DFT results

- orthorhombic BiSeO3Cl in Pnma, orthorhombic: r2SCAN hole mass (along a) 3.6 m_e, hole mass (along b) 4.8 m_e, hole mass (along c) 8.6 m_e
- monoclinic C12H14Br2I4N2Pb in P21/c, monoclinic: r2SCAN+rVV10 hole mass (along c) 0.50 m_e, hole mass (along b) 0.53 m_e
- Ba2GaSbS5 in Cmc21: r2SCAN+rVV10 hole mass (along a) 0.58 m_e, hole mass (along c) 1.1 m_e, hole mass (along b) 6.7 m_e
- tetragonal TiZrSr2O6 in I4/m, tetragonal: r2SCAN hole mass (in the ab plane) 3.0 m_e, hole mass (along c) 1.3 m_e
- Mn(BF4)F in C2/c: r2SCAN+U hole mass (at 2° from c) 3.3 m_e, hole mass (along b) 48 m_e
- monoclinic CrFe2K2Se4 in C2/m, monoclinic: r2SCAN hole mass (along a) 0.35 m_e, hole mass (along b) 3.4 m_e
- monoclinic MnCe2O2Te2 in C2/m, monoclinic: r2SCAN hole mass (at 24° from the normal to the ab plane) 14 m_e
- tetragonal Cu2BiGdO2S2 in P4mm, tetragonal: r2SCAN hole mass (in the ab plane) 2.3 m_e, hole mass (along c) 7.0 m_e
- orthorhombic TlGeON in Pca21, orthorhombic: r2SCAN+rVV10 hole mass (along c) 1.0 m_e, hole mass (along a) 3.9 m_e, hole mass (along b) 10 m_e
- triclinic CaMg5(CO3)(PO4)3(OH) in P-1, triclinic: r2SCAN+rVV10 hole mass (at 11° from [11−1]) 12 m_e, hole mass (at 26° from the normal to the bc plane) 31 m_e
- orthorhombic C12H12CoN10O2 in Aea2, orthorhombic: r2SCAN+rVV10 hole mass (along b) 15 m_e, hole mass (along a) 26 m_e
- orthorhombic silver(I) metaphosphate in Pnma, orthorhombic: r2SCAN hole mass (along b) 0.90 m_e, hole mass (along c) 2.4 m_e, hole mass (along a) 4.0 m_e